Calculated properties

We ran PET-OMat-S (machine-learned potential) on monoclinic Ga<sub>3</sub>SiCP<sub>3</sub> (space group Pm) and found that its shear sound speed (polycrystalline) is 3.914 km/s and its Debye temperature from elastic constants is 495.2 K.
When cubic Rh<sub>7</sub>Ga (space group Fm-3m) is calculated with r2SCAN+SOC, the mean density of states in a window of roughly ±0.4 eV centred on E<sub>F</sub> is 0.990 states/eV per atom.
When the point defect Au<sub>Cu</sub> (site 1 of 8) in trigonal RuCu<sub>8</sub>Al<sub>3</sub> (space group P3m1) (12.5% Au) is calculated with HSE06, the mean density of states in a window of roughly ±0.4 eV centred on E<sub>F</sub> is 0.310 states/eV per atom.
When Al4Te5S (space group Cm) is calculated with HSE06, the energy relative to the composition-weighted average of Al<sub>2</sub>S<sub>3</sub> and Al<sub>2</sub>Te<sub>3</sub> in their I41md forms is 0.829 meV atom⁻¹.